First-principles data

Within detailed balance with unit sticking on RPBE//rev-vdW-DF2, RuO₃/Ru(101̄1) (remark: the same calculation in rev-vdW-DF2 missed its lab check on binding energies) is found to have a base-10 logarithm of the desorption rate constant in s⁻¹ at 200 °C of -23.1, a base-10 logarithm of the desorption rate constant in s⁻¹ at 300 °C of -15.8 and a base-10 logarithm of the desorption rate constant in s⁻¹ at 400 °C of -10.8.